DFT results

| Crystal | System | Functional | Minimum Al-Si distance [Å] | Minimum Al-Ti distance [Å] | net atomic charge of the Al solute from Bader analysis [e] | Extra boundary-normal displacement of the grains compared with the clean boundary (positive = expansion) [Å] |
|---|---|---|---|---|---|---|
| Al substituting for Si at the (101) twin boundary in C54 TiSi2 | 2.49 solute atoms per nm², with a the shortest axis and c the longest | DFT-r2SCAN | 2.55 | 2.62 | 1.13 | 0.03 |